Computed values

1. ZrTi4N5 (space group No. 12): r²SCAN electronic density of states near the Fermi level (within about 0.4 eV) 0.409 states/eV per atom